## β-ZrF4(100) with one added ZrF4 unit, reaction ZrCl3* + F* → ZrFCl3(g) at the added Zr atom (originally bonded to 6 F), 1.54 nm² cell
ωB97M-V//r2SCAN+rVV10 results
remark: not checked against measurements
desorption energy of the etch product: 1.82 eV

## an isolated pair of neutral Mg and P atoms, lowest electronic state found, spin-unrestricted
scalar-relativistic CCSD(T) results
remark: unlike r2SCAN's
net number of unpaired spins (0.15 Å apart): 1

## amorphous SiO2 surface bearing 4.1 OH groups per nm², HfCl4 adsorbed on a full inhibitor layer of butylphosphonic acid (bound by BuPO3H2 + OH* → PC4H10O3* + H2O; 3.4 per nm²), less one molecule per cell,, 1.45 nm² cell
optB88-vdW//r2SCAN+rVV10 results
remark: not checked against measurements; one patch of a glass that a learned potential made; the slab has a lower form
molecular adsorption energy (negative if bound): -2.47 eV

## beta-trisilicon tetranitride, H–C complex (H_i–C_Si), net spin 0 μB at charge -1 and 1 μB at charge -2
HSE results
remark: it has rearranged away from the named sites; one charge is never the lowest (negative U); such values missed their lab check
relaxation energy (charge -1, from the geometry of charge -2): 2.09 eV

## chlorinated (-111) face of monoclinic-phase HfO2 with 2.3 singly coordinated and 6.9 bridging Cl ligands per nm², reaction Cl* + MoOCl4 → MoOCl5* (bound by one of its O in the place of that Cl), 1.31 nm² cell, gas at 10 Pa
transition-state theory on rev-vdW-DF2//r2SCAN+rVV10 results
remark: this method missed its lab check on sticking probabilities; includes the strain of a crowded layer; the product can fall back, so it assumes a further step that takes 1 s
log10 of the net rate per site in s⁻¹, ignoring competing reactions (150 °C): -14.4
log10 of the net rate per site in s⁻¹, ignoring competing reactions (250 °C): -14.3
log10 of the net rate per site in s⁻¹, ignoring competing reactions (350 °C): -14.2
log10 of the net rate per site in s⁻¹, ignoring competing reactions (450 °C): -14.1

## amorphous 1:1:4 indium-gallium-zinc oxide, O atom (neighbours Zn at 1.94 Å (which has 4 O), Zn at 1.95 Å (4 O), Zn at 2.01 Å (4 O), Zn at 2.02 Å (3 O); 2.6 Å from the defect) at an O vacancy (charge 0; the missing O was bonded to 1 In and 3 Zn; nearest metals Zn at 1.5 Å, Zn at 1.7 Å, In at 1.9 Å, Zn at 2.5 Å and Zn at 3.6 Å)
r²SCAN results
remark: not checked against measurements; a learned potential made the glass; with the core hole its sign may differ
initial-state O 1s binding-energy shift (relative to its element's mean in the defect-free film): -0.04 eV
initial-state O 1s binding-energy shift (relative to the same atom without the defect): 0.38 eV

## Al(N(CH3)3) adsorbed on Rh(111) precovered with 9.9 AlCl per nm², 1.01 nm² cell
rev-vdW-DF2 results
remark: this method missed its lab check on clean surfaces; an adsorbed state may be short-lived
formation energy (against Al(s), CH4(g), NH3(g) and H2(g)): 2.46 eV

## the gas-phase reaction WOCl → WCl + O
r2SCAN+rVV10//PBE0-D3(BJ) results
remark: not checked against measurements
reaction enthalpy at 298 K: 733.4 kJ/mol

## gas-phase dissociative ionization e⁻ + GeMe2(iPr) → GeMe2⁺ + iPr + 2 e⁻
ωB97M-V//ωB97X-D3(BJ) results
remark: not checked against measurements
thermochemical threshold energy at 0 K: 9.54 eV

## gaseous B2(OH)4, name: tetrahydroxydiboron
binary-encounter-Bethe (BEB) theory on Hartree-Fock orbitals with an ωB97M-V threshold results
remark: not checked against measurements
electron-impact ionization rate coefficient (Maxwellian electrons, kT = 2 eV): 7.9e-17 m³/s
electron-impact ionization rate coefficient (Maxwellian electrons, kT = 3 eV): 8.7e-16 m³/s
electron-impact ionization rate coefficient (Maxwellian electrons, kT = 5 eV): 7.5e-15 m³/s
electron-impact ionization rate coefficient (Maxwellian electrons, kT = 10 eV): 5e-14 m³/s

## gallium mononitride, vacancy–Si complex (v_Ga–Si_Ga), charge -1, spin 1/2, about C1 symmetry, nucleus: Ga with 4 N at 1.92 to 1.96 Å, 1.92 Å from the atom with the most spin, the higher in isotropic coupling's size of 2 such
r2SCAN on HSE06 geometries results
quadrupole coupling eQVzz/h of ⁶⁹Ga: 12.5 MHz
net spin on the atom (in its Voronoi cell): -0.006 electrons

## cleavage of the MoCl5–AsH3 bond in gas-phase MoCl5(AsH3)
B2GP-PLYP-D3(BJ)//ωB97X-D3(BJ) results
remark: not checked against measurements
bond dissociation energy at 0 K: 0.62 eV

## Si in place of Hf paired with a vacancy of O at the 180° domain wall on (010) in polar orthorhombic (Pca21) HfO2, with the tetragonal pattern reversed and the polar layers in register, which is locally Pbca, charge 0, defect at (0, 0, 0) and (0.25, -0.25, 0.25) of the non-polar parent's cell, 3-fold O site, one defect per 53 Å² of wall
HSE06 on r2SCAN+rVV10 geometries results
remark: not checked against measurements
binding energy to the wall (positive if they attract): -0.021 eV
size of its energy difference between the two domains: 0.000 eV

## reaction Ru(C6H6)(chd)* → Ru(C6H6)* + chd* on Ru(0001) precovered with 7.5 NH per nm², 1.59 nm² cell, chd: 1,3-cyclohexadiene
r2SCAN+rVV10//rev-vdW-DF2 results
remark: the same calculation in rev-vdW-DF2 missed its lab check on clean surfaces' barriers; the clean surface's value is doubtful; DFT didn't follow the whole path; it binds differently on the clean surface
energy of the transition state less that on the clean surface, both relative to the gas: 1.73 eV

## gaseous HfH3⁺, singlet, cation of: hafnium trihydride
ωB97X-D3(BJ) results
harmonic wavenumber (mode 1 of 6 in ascending order): 491 cm-1
harmonic wavenumber (mode 2 of 6 in ascending order): 626 cm-1
harmonic wavenumber (mode 3 of 6 in ascending order): 626 cm-1
harmonic wavenumber (mode 4 of 6 in ascending order): 1880 cm-1
harmonic wavenumber (mode 5 of 6 in ascending order): 1880 cm-1
harmonic wavenumber (mode 6 of 6 in ascending order): 1908 cm-1

## first intermediate in the aqueous cleavage of the Si-Si bond of SiHF2-SiH3 (a cluster model of silicon) by HF2⁻, 3 further explicit waters, etchant at 1 mol/L, associative path; at this point: adduct
B3LYP-D4/C-PCM results
Si-Si distance (bond to the leaving group): 2.356 Å